formula, symmetry, system, method, remark, result
bare InAs(110), -, "surface As atom (bonded to H and 3 In; 0.4 Å below the adsorbate-free surface's top heavy atom) beside the adsorbed product of the step MeOH → OMe* + H* (MeOH dissociates at a bond to H), coverage 0.64 per nm²", HSE06 ΔSCF on r2SCAN+rVV10 geometries, "its lab check passed, but had no case like this; its calibration, in a metal, may not carry over; the product may have lower forms", "E_B(As 3d5/2) (adsorbate-free surface E_vac = 0, calibrated to one experimental line) 46.01 eV"
"initially bare α-quartz SiO2(0001), closed by siloxane bridges, after replacing 2.8 O per nm² by S", -, 1.44 nm² cell, r2SCAN+rVV10, from a provisional projection, "pre-modification mean ICOHP of the back bonds to O that survive, at surface Si that becomes bonded to 1 added S -9.11 eV; final-state average ICOHP of the unbroken back bonds to O of surface Si atoms having 1 added S neighbours -8.78 eV"
wurtzite GaN, P6₃mc, "complex formed by Ga-site Sc and a missing N atom, charge +2, spin 1/2, about Cs symmetry, nucleus: Sc with 3 N at 2.02 to 2.05 Å, part of the defect and with the most spin", HSE, not checked against measurements, e²qQ/h of ⁴⁵Sc -33.8 MHz; asymmetry of the EFG tensor 0.16
"aminated monoclinic HfO2(001), with 3.8 bridging NH2 and 3.8 bridging OH per nm²", -, "surface Hf atom (bonded to 5 O and N, and to N of the adsorbate; 1.1 Å below the adsorbate-free surface's top heavy atom) beside intact adsorbed Hf(NMe2)4, coverage 0.95 per nm²", HSE06 ΔSCF on r2SCAN+rVV10 geometries, "its lab check passed, but had no case like this; the surface is metastable, as it has a lower form; at best metastable, as a reacted form is lower; less sure, as electrons probably drifted into a level that the hole pulls down; less sure for a transition metal in a compound", Hf 4f7/2 binding energy shift relative to the substrate peak -0.03 eV
SiH3SiH2 adsorbed on Ni-terminated δ-Ni2Si(100) (axes b < a < c) precovered with 5.7 Cl per nm², -, 1.05 nm² cell, r2SCAN+rVV10//rev-vdW-DF2, "the same calculation in rev-vdW-DF2 missed its lab check on clean surfaces; the layer rearranges into a higher form than its reference, and a lower one may exist; an adsorbate has partly split", formation energy w.r.t. SiH₄(g) + H₂(g) -2.05 eV
amorphous In-Zn-O with In:Zn = 1:3, -, "O atom (of a hydroxyl; neighbours Zn at 2.05 Å (which has 4 O), In at 2.23 Å (6 O), In at 2.27 Å (4 O); H at 0.974 Å; 0.97 Å from the defect) at interstitial H (charge -1; as a hydroxyl; nearest metals In at 2.6 Å, Zn at 2.7 Å, In at 2.7 Å, Zn at 2.9 Å and Zn at 2.9 Å)", HSE06 ΔSCF on r2SCAN geometries, "a learned potential made the glass; it may ionize in a larger cell; metals trap two of the electrons, and in HSE06 such forms are almost never as stable as charge +1; includes a lasting rearrangement of the glass; without the cell's charged background, about 0.2 eV higher per unit of positive charge", O 1s core-level binding energy shift relative to the O average in the defect-free film 1.48 eV
Ta₅N₆, P6₃/mcm, "O interstitial defect, most stable site, O taken from O2 gas", PBEsol on rescaled r2SCAN geometries, "not checked against measurements; the real crystal is probably full of vacancies, unlike this ideal one", heat of solution without zero-point correction 0.90 eV; zero-point-corrected dissolution energy (zero-point term from r²SCAN) 0.96 eV
outward diffusion of N at the Al-terminated γ-TiAl(110) surface, -, "indices of the four-atom cell, the most weakly bound atom of an adsorbed layer of 4.4 N atoms/nm² (3 per cell), with the others left on the surface, from its most stable site 2.15 to 5 Å deep to that up to 2.15 Å deep", RPBE on rescaled rev-vdW-DF2 geometries, not checked against measurements; the shallow and deep sites lie at nearly one depth, "effective barrier for the overall process, ZPE not included 2.04 eV"
NiSi, Pnma, "Pt on one Ni site paired with O displaced from the center of a second, vacant Ni site, MnP type structure, 96-site supercell, 3.63 Å apart, on lattice sites 2.69 Å apart, sharing no host neighbours, O beside 3 Si", r²SCAN, "not checked against measurements; may include binding to the vacancy beside O; the interaction reaches far, so further shells and periodic images may matter", E_b (positive if bound) 0.090 eV
clean AlN(101̄0) slab, -, "Si atom (in C5H16NSi2; bonded to N and 2 C, and to N of the surface) of reacted SiMe3(NHSiMe3) (split into C5H16NSi2 (on Al and N) and CH3 (on Al)), coverage 0.59 per nm²", r2SCAN+rVV10, other products may be lower, Si–N bond length 1.85 Å; d_min(Si–C) 1.86 Å; longest Si–C bond 1.87 Å; distance from adsorbate Si to the bonded surface N atom 1.75 Å; height h above the top non-H atom of the adsorbate-free slab 1.8 Å
inward diffusion of C at the Al/Ru-terminated RuAl(110) surface, -, "1.3 C atoms/nm², from its most stable site on the surface to that up to 2.15 Å deep", BEEF-vdW + harmonic transition-state theory on rescaled rev-vdW-DF2 geometries and vibrations, not checked against measurements, rate constant at 200 °C expressed as log₁₀(k/s⁻¹) -1.1; rate constant at 300 °C expressed as log₁₀(k/s⁻¹) 1.2; rate constant at 400 °C expressed as log₁₀(k/s⁻¹) 2.9
A-La₂O₃, -, "La-site C, net spin 1 μB at charge -2 and 2 μB at charge -3, in a metastable form at charge -2", HISS, "one charge is never the lowest (negative U); the same atoms are lower as another defect; the carrier changes its orbital on the way; one vibration describes it poorly; the host also self-traps holes; from an extrapolated curve; such barriers missed their lab check, and real ones can be far lower", "classical h⁺ capture barrier (CCD curve crossing, q_initial = -3) 2.19 eV"